DD-RSH-CAM run on F3K3MoO3 in R3, no. 146, Cl incorporated on the O sublattice, 1 in 12 (remark: doubtful) finished: theoretical maximum bandgap in the neighbourhood of the Fermi energy = 6.178 eV
LDA run on Ga3In3P4Sb2 in P1, no. 1, neutral Ga vacancy (next to 1 In, 1 P and 2 Sb), 36-atom cell, from the pure elements (remark: doubtful: it includes the strain energy of another functional's geometry) finished: formation energy = 2.1 eV
r²SCAN+D3(BJ) run on intermetallic Zr4Ni3PdBi4 in Fmm2, no. 42 finished: average bond length from Pd to its 9 closest atoms = 2.708 Å
HSE06 run on Cu2GeIn2Se8Si in C2, no. 5 finished: average bond length from Si to its 4 closest atoms = 2.283 Å, average bond length from Ge to its 4 closest atoms = 2.367 Å
PBEsol run on intermetallic Hf4PtAu7Al4 in Imm2, no. 44, close pair (remark: doubtful) finished: defect pairing energy (negative when pairing is favourable) = 0.144 eV
r2SCAN run on intermetallic Ba2Mg2Ga in C2/c, no. 15, neutral Ga antisite on the Mg site, 40-atom cell, from the pure elements finished: formation energy = -0.7 eV
N12 run on strontium copper selenide SrCu2Se2 in P-3m1, no. 164, (11-20)-oriented surface, 4.1 Å film finished: ionisation energy = 3.6 eV
PBEsol+U run on lithium nickel oxide Li2NiO2 in P-3m1, no. 164, (0001)-oriented surface, 9.9 Å film finished: maximum local spin moment = 1.689 Bohr magnetons
r2SCAN run on intermetallic MgCu3Zn9 in P-1, no. 2 finished: mean density of states in a window of roughly ±0.4 eV centred on E_F = 0.271 states/eV per atom
PBEsol run on barium platinum tin germanide Ba2Pt6SnGe in C2/m, no. 12, neutral Ge self-interstitial, 30-atom cell, from the pure elements finished: formation energy = -0.2 eV
HSE03 run on cesium iridium fluoride Cs3IrF6 in C2/m, no. 12, neutral Cs vacancy (9-fold site), 30-atom cell (remark: doubtful: differences from other cells or methods may come from unequal k-meshes, smearings or other settings) finished: maximum local spin moment = 0.413 Bohr magnetons
r²SCAN+rVV10 run on intermetallic Sc4ZrCu in P4/mmm, no. 123, neutral O at an interstitial site, 24-atom cell finished: mean density of states in a window of roughly ±0.4 eV centred on E_F = 1.114 states/eV per atom
HSE06 run on nickel metavanadate (NiV2O6) in Amm2, no. 38, (010)-oriented surface, 5.3 Å film finished: ionisation energy = 8.9 eV
PBEsol run on Mg4La2PtCu in Amm2, (010) surface, 6.5 Å film finished: mean density of states in a window of roughly ±0.2 eV centred on E_F = 0.707 states/eV per atom
LDA run on intermetallic Y2CuGa, (110)-oriented film, about 7 Å thick, with Au for the outermost Ga finished: theoretical energy gap = 0.0 eV
PBEsol run on intermetallic AuAgIn4 in P4/mmm, no. 123, neutral Ag vacancy, 24-atom cell, from the pure elements finished: formation energy = 0.6 eV